Simulation summary

When Hg5S3 (C2) is calculated with HSE06+D3, the total magnetic moment per atom is 0.00 μ_B/atom.
When CoO6Pa2 (I4/mmm) is calculated with r²SCAN+U, the total magnetic moment per atom is 0.00 μ_B/atom.
When CrLi2O4 (Fd-3m) is calculated with r2SCAN meta-GGA, the total magnetic moment per atom is 0.00 μ_B/atom.
When H12Li5Pt2 (R-3m) is calculated with r2SCAN meta-GGA, the total magnetic moment per atom is 0.00 μ_B/atom.
When NaO6OsSr2 (P21/c) is calculated with r2SCAN meta-GGA, the total magnetic moment per atom is 0.10 μ_B/atom.
When CsI6KSn2 (R3) is calculated with r²SCAN+rVV10, the total magnetic moment per atom is 0.00 μ_B/atom.
We ran DFT (PBEsol) on Bi2O3 (Pbcn) and found that its total magnetic moment per atom is 0.00 μ_B/atom.
When Co5In6Rb (P6/mmm) is calculated with r2SCAN meta-GGA, the total magnetic moment per atom is 0.69 μ_B/atom.
We ran r2SCAN meta-GGA on IrSmSr (Pnma) (remark: 4f moments left out) and found that its total magnetic moment per atom is 0.00 μ_B/atom.
When Br5Cu4Tl (P-4m2) is calculated with r²SCAN+rVV10, the total magnetic moment per atom is 0.00 μ_B/atom.
We ran r2SCAN meta-GGA on Na2O6RhTi (R3) and found that its total magnetic moment per atom is 0.00 μ_B/atom.
When LaMoN3 (R3c) is calculated with r²SCAN+D4, the total magnetic moment per atom is 0.00 μ_B/atom.
When Cu2KNbS4 (P-42m) is calculated with HSEsol, the total magnetic moment per atom is 0.00 μ_B/atom.
When AgAu2CsS2 (Cmcm) is calculated with r²SCAN+rVV10, the total magnetic moment per atom is 0.00 μ_B/atom.
When Be2CrF6 (P-1) is calculated with r2SCAN meta-GGA, the total magnetic moment per atom is 0.00 μ_B/atom.
We ran r2SCAN meta-GGA on Sr(N3)2 (I4/mcm) and found that its total magnetic moment per atom is 0.00 μ_B/atom.
When Al2S4Zn (Pc) is calculated with r²SCANh, the total magnetic moment per atom is 0.00 μ_B/atom.
We ran r2SCAN meta-GGA on ClIN2Ti2 (P21/m) and found that its total magnetic moment per atom is 0.00 μ_B/atom.
When CuGeHf (I4/mmm) is calculated with r2SCAN meta-GGA, the total magnetic moment per atom is 0.00 μ_B/atom.
We ran r2SCAN meta-GGA on Ca2O6ReTc (P21/c) and found that its total magnetic moment per atom is 0.00 μ_B/atom.
We ran r²SCAN+U on CuMnO4V (Imma) and found that its total magnetic moment per atom is 0.71 μ_B/atom.
We ran r2SCAN meta-GGA on CaMn2S6Sn (C2/m) and found that its total magnetic moment per atom is 0.00 μ_B/atom.
When InLaSe2 (Fm-3m) is calculated with HSEsol, the total magnetic moment per atom is 0.00 μ_B/atom.
We ran r²SCAN+rVV10 on TaSBr3 (P-1) and found that its total magnetic moment per atom is 0.00 μ_B/atom.